Within r2SCAN, RbYSe$_2$O$_8$ in P-3, No. 147 is found to have an electric field gradient V$_{zz}$ at Rb of 2.93 ×10²¹ V/m², an electric field gradient asymmetry η at the rubidium nucleus of 0.00, a Rb quadrupolar coupling constant C$_Q$ (absolute value) of 9.46 MHz, a max. NQR freq. (Rb) of 4.73 MHz, an electric field gradient V$_{zz}$ at Y of -3.59 ×10²¹ V/m² and an electric field gradient asymmetry η at the yttrium nucleus of 0.00. Within r2SCAN, Ga$_2$MnSc$_3$ in Cmmm, No. 65 is found to have an electric field gradient V$_{zz}$ at Mn of -2.65 ×10²¹ V/m², an electric field gradient asymmetry η at the manganese nucleus of 0.57, a Mn quadrupolar coupling constant C$_Q$ (absolute value) of 21.1 MHz, a max. NQR freq. (Mn) of 6.00 MHz, an electric field gradient V$_{zz}$ at Ga of 1.35 ×10²¹ V/m² and an electric field gradient asymmetry η at the gallium nucleus of 0.43. Within r2SCAN+rVV10, SbSe in C2/m, No. 12 is found to have an electric field gradient V$_{zz}$ at Sb of -26.4 ×10²¹ V/m², an electric field gradient asymmetry η at the antimony nucleus of 0.46, a Sb quadrupolar coupling constant C$_Q$ (absolute value) of 347 MHz, a max. NQR freq. (Sb) of 100 MHz, an electric field gradient V$_{zz}$ at Se of -36.3 ×10²¹ V/m² and an electric field gradient asymmetry η at the selenium nucleus of 0.22. Within r2SCAN, CaRh2B2 in Fddd is found to have an electric field gradient V$_{zz}$ at Ca of 2.62 ×10²¹ V/m², an electric field gradient asymmetry η at the calcium nucleus of 0.01, a Ca quadrupolar coupling constant C$_Q$ (absolute value) of 2.58 MHz, a max. NQR freq. (Ca) of 0.554 MHz, an electric field gradient V$_{zz}$ at Rh of 9.40 ×10²¹ V/m² and an electric field gradient asymmetry η at the rhodium nucleus of 0.07. Within r2SCAN, Ir$_3$Ni$_2$Sr in P6/mmm, No. 191 is found to have an electric field gradient V$_{zz}$ at Sr of 2.03 ×10²¹ V/m², an electric field gradient asymmetry η at the strontium nucleus of 0.00, a Sr quadrupolar coupling constant C$_Q$ (absolute value) of 14.9 MHz, a max. NQR freq. (Sr) of 2.49 MHz, an electric field gradient V$_{zz}$ at Ni of -0.94 ×10²¹ V/m² and an electric field gradient asymmetry η at the nickel nucleus of 0.00. Ni8GeAs2 in C2/m was studied in r2SCAN, where its electric field gradient V$_{zz}$ at Ge equals -6.38 ×10²¹ V/m², its electric field gradient asymmetry η at the germanium nucleus equals 0.48, its Ge quadrupolar coupling constant C$_Q$ (absolute value) equals 30.3 MHz, its max. NQR freq. (Ge) equals 4.95 MHz, its electric field gradient V$_{zz}$ at As equals -3.45 ×10²¹ V/m² and its electric field gradient asymmetry η at the arsenic nucleus equals 0.84. Zn$_3$Ag$_4$MgSr$_2$ in P-4m2, No. 115 was studied in r2SCAN, where its electric field gradient V$_{zz}$ at Sr equals 1.67 ×10²¹ V/m², its electric field gradient asymmetry η at the strontium nucleus equals 0.32, its Sr quadrupolar coupling constant C$_Q$ (absolute value) equals 12.3 MHz, its max. NQR freq. (Sr) equals 2.04 MHz, its electric field gradient V$_{zz}$ at Mg equals -0.19 ×10²¹ V/m² and its electric field gradient asymmetry η at the magnesium nucleus equals 0.00. Within r2SCAN+rVV10, Au$_3$Ba$_3$As$_2$ in Cmcm, No. 63 is found to have an electric field gradient V$_{zz}$ at As of -15.1 ×10²¹ V/m², an electric field gradient asymmetry η at the arsenic nucleus of 0.32, an As quadrupolar coupling constant C$_Q$ (absolute value) of 114 MHz and a max. NQR freq. (As) of 57.8 MHz.